DFT results

Task: estimate the r2SCAN+rVV10 result for the reaction LaCp3 → C15H14La* + H* (by C-H scission; LaCp3 = tris(cyclopentadienyl)lanthanum) at a full inhibitor layer of butanethiol (bound by BuSH → C4H9S* + ½ H2; 6.1 per nm²) on clean W(110) (1.48 nm² cell) (remark: not checked against measurements; from a constrained structure, not a true saddle; the inhibitors move aside, over an unknown barrier).
Answer: transition-state level, with the zero of energy at the separated reactants 6.75 eV, barrier height measured from the adsorbed state 7.37 eV and shift of the transition-state energy by the inhibitor, inhibited less uninhibited surface, each at its best site 10.24 eV

Q: What does optB88-vdW//r2SCAN+rVV10 give for the reaction [C4H7O2]* + Hf(NMe2)4 → NMe2* + [C4H7O2]Hf(NMe2)3* (Hf(NMe2)4 = tetrakis(dimethylamido)hafnium) at a full inhibitor layer of butanoic acid (bound by nPrCOOH → C4H7O2* + ½ H2; 6.1 per nm²), less one molecule per cell, on clean Cu(111) (1.48 nm² cell) (remark: not checked against measurements)?
A: The transition-state level, with the zero of energy at the separated reactants is 1.72 eV and the barrier height measured from the adsorbed state is 2.52 eV.